First-principles data

We ran ωB97M-V//ωB97X-D3(BJ) on gaseous MoCp (name: (cyclopentadienyl)molybdenum) and found that its Mo 5s character of the excess-electron orbital in the relaxed anion is 74 %, its Mo 4d character of the excess-electron orbital in the relaxed anion is 13 %, its proportion of the additional electron's orbital in the relaxed negative ion not described by the free atoms' occupied shells is 9 % and its RMS radius of the excess-electron orbital in the relaxed anion is 2.4 Å.